Formula  Space group  System  Functional  Remark  Result
surface reaction chain-C6(ads) → CCCC(ads) + C2(ads) on the (110) surface of CoAl terminated by Al and Co  -  chain-C6: a chain of bare carbon atoms  r2SCAN+rVV10//rev-vdW-DF2  not checked against measurements; the program warned about an electronic state; the slab's lower magnetic state isn't used  reaction energy E_rxn, non-interacting separate adsorbates -0.18 eV
silicon (Si)  -  Tiᵢ, charge +2, spin 1, about C3v symmetry, nucleus: Si with 4 Si at 2.34 to 2.47 Å and 1 Ti at 2.48 Å, 2.48 Å from the atom with the most spin, mean of 3 alike  PBEsol on HSE06 geometries  the isotropic part lacks core polarization  Si-29 contact hyperfine constant -5.20 MHz; anisotropic HF interaction constant b for ²⁹Si (defined by A∥ = a + 2b) -0.72 MHz
gallium antimonide (GaSb)  F4̄3m  ISF lying in the (111) plane, 2% biaxial compressive strain in the plane  DFT (r2SCAN)  not checked against measurements  planar fault energy 37.2 mJ/m²
α-quartz silica  -  Pt_Si, total magnetic moment 2 μB for q = 0 and 1 μB for q = -1  hybrid DFT (HSE06)  such energies were too low in their lab check  vertical emission energy for radiative capture of an electron by the defect in charge state 0 3.45 eV; vertical defect-to-conduction-band transition energy, initial charge -1 5.48 eV; classical (Franck-Condon) emission energy for radiative hole capture at charge -1 2.35 eV; E_abs for hole photoemission to the valence band from q = 0 (vertical) 4.38 eV
tantalum nitride (TaN)  P6̄m2  freestanding [101̄0]-oriented nanowire, 0.99 nm in diameter,, wire stoichiometry Ta₁₈N₁₈, 36 atoms in the 1D unit cell  PBEsol on rescaled r2SCAN geometries  -  Fermi-level DOS per atom 0.224 states/(eV atom)
lanthanum-doped HfO₂ in the polar Pca2_1 phase, La on 12.5% of cation sites with compensating V_O on 3.12% of O sites  -  fully relaxed, one Hf₂₈La₄O₆₂ special quasirandom structure (SQS), single-domain, x_1 along the long axis and x_3 along P, with P referenced to fluorite  DFT-PBEsol  not checked against measurements  d33 1.2 pm/V; d31 -2.6 pm/V; d32 -2.7 pm/V; d15 -0.9 pm/V; d24 9.9 pm/V; thin-film piezoelectric coefficient d33,f along c, substrate-clamped -0.62 pm/V
hafnium diboride (HfB₂)  P6/mmm  Cuᵢ diffusion  PBEsol on r2SCAN geometries  not checked against measurements; may not be converged with the cell's size  highest saddle-point energy along the Cu diffusion path relative to bulk Cu 9.85 eV
a 6-atom Ag cluster on 4H-SiC(0001), with one H on each top Si atom  -  lowest form found, unreacted with the surface  r2SCAN+rVV10  this method missed its lab check; a larger cell may hold a lower, longer shape  E_b/n relative to isolated adatoms (positive = attractive) 1.38 eV; dissociation energy for loss of one atom as an isolated adatom 2.26 eV; formation energy per atom relative to the bulk metal 1.42 eV; per-atom atomization energy of the supported cluster, to free atoms and the bare surface 1.75 eV; reaction energy for dissociation into adsorbed fragments of 4 and 2 atoms 2.10 eV; reaction energy for dissociation into adsorbed fragments of 3 and 3 atoms 2.88 eV